VAu₅ (P2/m, #10) by r2SCAN -> atomic volume 17.3 Å^3/atom
Li₄OBrCl (Cmcm, #63) by LDA -> atomic volume 13.1 Å^3/atom